1. Al(CH3CH(CH2)CH3)Cp adsorbed on Al/Ru-terminated RuAl(110): rev-vdW-DF2 (remark: an adsorbate's ring lies on the surface, and has nearly left its metal; some starts fell apart, so it may be short-lived) nearest surface Ru distance from adsorbate Al 2.52 Å, shortest aluminum-aluminum bond from adsorbate to surface 2.61 Å, nearest surface Al distance from adsorbate C 2.25 Å, nearest surface Ru distance from adsorbate C 2.23 Å, longest aluminum-carbon bond length in the adsorbate 2.23 Å, longest C–C bond in the adsorbed species 1.54 Å